Formula  Symmetry  Method  Absorption cross section per unit volume of a small sphere in water from 400 to 700 nm [μm²/μm³]  Absorption cross section per unit volume of a small sphere in water from 700 to 1350 nm [μm²/μm³]
Sc8RhPt2  C2/m  r2SCAN  18  5.6
Mg₂RhSn₂  C2/m, monoclinic  r2SCAN  17  5.8